crystal & space group & theory & result \\
\hline
Al2B3O6N & R3m, rhombohedral & r2SCAN & magnetic moment 0.00 μB/atom \\
TlLaO2Cl2 & P4mm & r2SCAN+rVV10 & crystallographic density D_x 6.79 g/cm^3; signed distance to the hull of all other phases (positive above) 121 meV per atom; cohesive energy per atom 4.60 eV atom⁻¹ \\